PBEsol on r²SCAN geometries run on elemental silver (Ag) (space group Fm-3m, No. 225), 1/2[1-10](111) slip (remark: not checked against measurements) finished: unstable stacking fault energy (also relaxed sideways) = 121 mJ/m²
r2SCAN run on fcc Rh(111) with 14.0 × 10¹⁴ O atoms/cm², randomly deposited and annealed, mean over 2 configurations, 100 Å² surface unit cell (remark: not checked against measurements; some of the deposited atoms didn't stay) finished: fraction of reflected electrons that keep their in-plane wavevector = 0.22, fraction of electrons reflected into another band = 0.54
LAK ΔSCF on r²SCAN geometries run on amorphous In-Ga-Zn oxide (In:Ga:Zn = 4:1:1), In atom (with a share of the trapped electrons; neighbours O at 2.08, 2.15 and 2.16 Å; nearest metal Zn at 2.74 Å; 1.78 Å from the defect) at an O vacancy holding one H (charge -1; as H on metal; the missing O was bonded to 1 In and 2 Ga; nearest metals Zn at 1.7 Å, In at 1.8 Å, In at 2.3 Å, In at 2.4 Å and Ga at 3.5 Å) (remark: not checked against measurements; a learned potential made the glass; metals trap two of the electrons, and in HSE06 such forms are almost never as stable as charge +1; without the cell's charged background, about 0.2 eV higher per unit of positive charge) finished: core-level In 3d binding-energy shift (relative to its element's mean in the defect-free film) = 0.08 eV
LAK run on Hf-site La in the TiN(111)/o-phase Hf0.5Zr0.5O2/TiN(111) capacitor enriched in O by 5.6 atoms/nm², in orthorhombic Hf0.5Zr0.5O2, 7.7 Å from the outermost electrode plane at interface 1, site coordinated by 7 O, areal density 6.3×10¹³ cm⁻² (remark: one site in one model) finished: number of Bader electrons that the electrode gains from the defect = -0.80, Bader charge of the La atom = 2.11 e
r2SCAN run on B interstitial located at the Sigma 11 (113)[1-10] symmetric tilt boundary in fluorite CoSi2, one impurity atom per 0.94 nm² (remark: not checked against measurements; the host has moments that may be an artifact; the fracture surfaces are metastable) finished: Rice-Wang change in the work of separation per solute atom (negative if embrittling) (solute left where the cleavage finds it) = 0.36 eV, change in the work of separation per area (solute left where the cleavage finds it) = 0.06 J/m², free-surface segregation energy from an interstitial site in bulk CoSi2 (negative if bound) (solute left where the cleavage finds it) = -1.21 eV
PBE0-D3(BJ)//ωB97X-D3(BJ) run on gas-phase ion-pair formation e⁻ + Ir(Me-amd)(CO)2 → Ir(Me-amd)(CO)⁻ (rearranged) + CO⁺ + e⁻, Me-amd: N,N'-dimethylacetamidinato (remark: not checked against measurements) finished: thermochemical threshold energy at 0 K = 15.73 eV
rev-vdW-DF2 run on Cl in place of one Si atom in the top plane of the Ru/Si-terminated CsCl-type RuSi(110) surface, Cl shifts off the site during geometry optimization finished: height of Cl above the clean surface's top atoms = 1.57 Å, displacement of Cl from the lattice site = 1.97 Å, distance from Cl to the nearest Ru = 2.44 Å, Bader charge of Cl = -0.47 e, largest displacement of a host atom = 0.16 Å
HSE06 run on zincblende silicon carbide, vanadium-for-Si substitution, q = +1 (remark: from a small supercell, whose images affect the defect strongly) finished: distance from V to C (the 4 nearest C) = 1.91 Å, stretching force constant between V and C (the 4 nearest C) = 13.1 eV/Å²
DD-PBE0 on HSE06 geometries run on monoclinic hafnium dioxide, Ru interstitial defect (Ru_i), charge +1, spin 1/2, about Ci symmetry, nucleus: Ru with 4 O at 2.06 to 2.07 Å and 2 Hf at 2.52 Å, part of the defect and with the most spin (remark: transition-metal guests' couplings missed their lab check; the orbital term is left out, and may be large) finished: isotropic ¹⁰¹Ru hyperfine coupling a = -142 MHz, axial ¹⁰¹Ru hyperfine coupling b (A∥ = a + 2b) = -24.8 MHz
RPBE on rescaled rev-vdW-DF2 geometries run on substitutional Ga on one Al site 4.7 Å below the Al-terminated θ-CuAl2(001) surface (remark: the same calculation in rev-vdW-DF2 missed its lab check on pure metals) finished: substitution energy (Ga taken from gaseous GaH3 minus 3/2 H2, Al returned to solid Al) = -0.97 eV
PBEsol run on Σ11 (113)[1-10] symmetric tilt grain boundary in fluorite NiSi2 (remark: not checked against measurements) finished: grain boundary energy = 0.720 J/m²
r²SCAN ΔSCF on r²SCAN+rVV10 geometries run on bare NiAl(110), surface Ni atom (bonded to 6 Al and 3 Ni, and to 2 C of the adsorbate; level with the adsorbate-free surface's top heavy atom) beside intact adsorbed thiophene, coverage 1.08 per nm² (remark: its lab check passed, but had no case like this) finished: core-level Ni 2p3/2 binding energy (from the Fermi level, calibrated to one measured line) = 853.05 eV, core-level Ni 2p3/2 binding-energy shift (relative to the substrate's own line) = 0.18 eV, initial-state part of the Ni 2p3/2 shift (relative to the substrate's own line) = 0.12 eV, final-state (screening) part of the Ni 2p3/2 shift (relative to the substrate's own line) = 0.06 eV